According to rev-vdW-DF2, the band of the antisymmetric Al-O stretch of OH bonded to Al (mixed with the bend of OH bonded to Si; one mode per cell) at the reacting site before the step Al-O-H* + Hf(NMe2)4 → Al-O-Hf(NMe2)3* + HNMe2 (earlier: AlMe3 monomer binds at O-H and loses Me as CH4, then H2O replaces the grafted group's Me with OH, releasing CH4 (twice)) on α-cristobalite SiO2(101) with 4.9 single silanols per nm² (1.6 nm² cell) has a mean length of the stretching bonds of 1.735 Å. According to r²SCAN+rVV10, the band of the Si-Si stretch of SiH3 bonded to Si (mixed with the Si-Si stretch of SiH2 bonded to two Si; motion of the slab's own bonds; one mode per cell) at the reacting site before the step Si2H5* → SiH* + SiH4(g) (at two bonded surface atoms (Si-Si2H5 and Si-H)) on otherwise H-terminated Si(110) (computational cell 1.3 nm² in area) has a mean length of the stretching bonds of 2.340 Å and a Cartesian force constant between the bond's two atoms (along the bond) of 9.3 eV/Å². At the r²SCAN+rVV10 level, the band of the symmetric C-H stretch of CH3 bonded to Pt (3 modes per cell) at the reacting site after the step Pt(MeCp)Me3 → C9H15Pt* + H* (Pt(MeCp)Me3 dissociates at a C-H bond of the ring's methyl) on bare ruthenium (0001) substrate (computational cell 1.0 nm² in area) (remark: the product may have lower forms) shows a mean length of the stretching bonds of 1.093 Å and a Cartesian force constant between the bond's two atoms (along the bond) of 30.5 eV/Å². At the DFT (PBEsol) level, the band of the antisymmetric N-C stretch of CH3 bonded to N (mixed with the rock of CH3 bonded to N; the lower in wavenumber of 2 such; one mode per cell) at the reacting site after the step Hf(NMe2)4 → Hf(NMe2)3* + NMe2* on clean germanium (100) surface with p(2×2) dimer buckling (computational cell 1.3 nm² in area) (remark: another conformer than in r2SCAN+rVV10; the product may have lower forms) shows a mean length of the stretching bonds of 1.465 Å. At the r²SCAN+rVV10 level, the band of the antisymmetric N-H stretch of weakly hydrogen-bonded NH2 bonded to Si (3 modes per cell) at the reacting site before the step N-H* + Mo(NtBu)2(NMe2)2 → N-Mo(NtBu)2(NMe2)* + HNMe2 on β-Si3N4(0001) with 6.0 NH2 and 6.0 NH per nm² (1.5 nm² cell) shows a mean length of the stretching bonds of 1.011 Å, a Cartesian force constant between the bond's two atoms (along the bond) of 41.8 eV/Å² and a hydrogen-bond length from H to N of 2.24 Å. At the rev-vdW-DF2 level, the band of the Hf-O stretch of O bonded to three Hf and Si (one mode per cell) at the reacting site after the step O-H* + SiCl4 → O-SiCl3* + HCl on hydroxylated m-HfO2(-111) surface (OH coverage: 2.3 nm⁻² terminal, 2.3 nm⁻² bridging) (computational cell 1.3 nm² in area) (remark: the product may have lower forms) shows a mean length of the stretching bonds of 2.302 Å. At the r²SCAN+rVV10 level, the band of the Ti-O stretch of O bonded to Ga and Ti (one mode per cell) at the reacting site after the step O-H* + TiCl4 → O-TiCl3* + HCl on InGaZnO4 (amorphous, surface OH: 6.9 nm⁻²) (computational cell 1.2 nm² in area) (remark: one small patch, and a learned potential made the glass; the product may have lower forms) shows a mean length of the stretching bonds of 1.719 Å and a Cartesian force constant between the bond's two atoms (along the bond) of 28.7 eV/Å². At the DFT (PBEsol) level, the band of the symmetric Mo-C stretch of C bonded to three Mo and O (one mode per cell) at the reacting site after the step CoCp(CO)2 → Co(C5H5)(CO)* + CO* on bare molybdenum (110) substrate (computational cell 1.1 nm² in area) (remark: the product may have lower forms) shows a mean length of the stretching bonds of 2.076 Å.